{"compound": "TiNi2", "space_group": "Fd-3m", "method": "r²SCAN", "volume [A^3/atom]": 12}
{"compound": "N2Y2Zr", "space_group": "No. 166", "method": "r2SCAN+D3(BJ)", "volume [A^3/atom]": 17}
{"compound": "PtS", "space_group": "No. 84", "method": "SevenNet-l3i5 (machine-learned potential)", "remark": "without LO-TO splitting", "highest-frequency Γ mode without LO–TO splitting [cm^-1]": 410}
{"compound": "La2RhAu", "space_group": "R3m", "method": "LAK", "volume [A^3/atom]": 30}
{"compound": "AlCuIr2", "space_group": "No. 99", "method": "GGA-PBEsol", "volume [A^3/atom]": 13}
{"compound": "O5Sr2W", "space_group": "No. 15", "system": "-1.2% biaxial strain in the (001) plane", "method": "HSE", "maximum first-shell bond length around tungsten [Å]": 1.966, "lattice strain perpendicular to the (001) planes [%]": 0.590}
{"compound": "Ni6TaTl", "space_group": "No. 123", "method": "DFT-LDA", "formation energy [eV atom⁻¹]": -0.2}
{"compound": "CN2Nb3", "space_group": "No. 189", "method": "PET-OMAD-S (machine-learned potential)", "volume [A^3/atom]": 11}
{"compound": "KNa3Se2", "space_group": "No. 115", "method": "DFT-LDA", "remark": "doubtful: it includes the strain energy of another functional's geometry", "formation energy [eV atom⁻¹]": -1.0}
{"compound": "C2Nb3Sb2Ta", "space_group": "No. 156", "method": "r2SCAN+SOC", "volume [A^3/atom]": 16}
{"compound": "Lu2S2Te", "space_group": "No. 164", "method": "GGA-PBEsol", "volume [A^3/atom]": 24}
{"compound": "ScNi4Pb", "space_group": "Cmmm", "method": "HSE", "remark": "without LO-TO splitting", "highest-frequency Γ mode without LO–TO splitting [cm^-1]": 326}
{"compound": "Au2V", "space_group": "No. 139", "method": "HISS", "remark": "not the ground state; doubtful; without LO-TO splitting", "highest-frequency Γ mode without LO–TO splitting [cm^-1]": 204}
{"compound": "CaCu2Sr", "space_group": "No. 225", "method": "optPBE-vdW", "remark": "without LO-TO splitting", "highest-frequency Γ mode without LO–TO splitting [cm^-1]": 165}
{"compound": "Al2AuPdTa2", "space_group": "No. 12", "method": "AM05", "formation energy [eV atom⁻¹]": -0.4}
{"compound": "Sr3Mg2Cu2As4", "space_group": "P-3m1", "method": "r²SCAN", "formation energy [eV atom⁻¹]": -1.0}
{"compound": "HfIn6Sc4Ti", "space_group": "No. 139", "method": "r²SCAN", "remark": "doubtful: two programs disagree under PBEsol", "N(E) within ~0.4 eV of E_F [states/eV per atom]": 0.579}
{"compound": "HgMg3S3Se", "space_group": "No. 160", "method": "B3LYP", "calculated minimum direct energy gap [eV]": 2.331, "VRH shear modulus G [GPa]": 20.55, "Hill Young's modulus E_H [GPa]": 54.50, "c11 [GPa]": 85.24, "c12 [GPa]": 38.30, "c13 [GPa]": 32.50}
{"compound": "Ag2GePtSr", "space_group": "No. 107", "method": "PET-OMat-S (machine-learned potential)", "remark": "without LO-TO splitting", "highest-frequency Γ mode without LO–TO splitting [cm^-1]": 232}
{"compound": "stannite Cu2GeHgS4", "space_group": "No. 121", "system": "+3.38% shear strain between [001] and [110]", "method": "MACE-MPA-0+D3(BJ) (machine-learned potential)", "remark": "without LO-TO splitting", "highest-frequency Γ mode without LO–TO splitting [cm^-1]": 353}
{"compound": "Cu4FeS4", "space_group": "No. 121", "system": "+1% uniaxial strain along [001]", "method": "GGA-PBEsol", "volume [A^3/atom]": 16}
{"compound": "CaS4Sr3", "space_group": "No. 221", "method": "MACE-MPA-0 (machine-learned potential)", "bulk modulus B [GPa]": 51}
{"compound": "NbW", "space_group": "No. 227", "system": "-2% uniaxial strain along [001]", "method": "PET-OMat-S (machine-learned potential)", "volume [A^3/atom]": 17}
{"compound": "GaNd2Ni2", "space_group": "No. 71", "method": "SevenNet-l3i5 (machine-learned potential)", "volume [A^3/atom]": 20}